First-principles data

Compound  Space group  Case  Functional  Remark  Result
Au4 Ba1 La1  #191  -  SOGGA  doubtful: it includes the strain energy of another functional's geometry  formation energy per atom -0.66 eV per atom
Mg2HgZn2Se5  I-4m2  (100) surface, 4.1 Å film  r2SCAN  -  electron affinity (EA) 3.57 eV
HgZn2Te3  Pm  Sb substituting for Zn (site 4 of 4), 1 in 8  PBEsol+D3  -  theoretical energy separation between the highest filled and lowest empty states 0.000 eV
Ge3 La2 Se5 Y6  #166  -  PET-OMat-S (machine-learned potential)  -  elastic-constant Debye temperature TD 290.8 K